First-principles data

AgLi [P3m1], +1% uniaxial strain along [11-20] | WC | computed band gap: 0.0 eV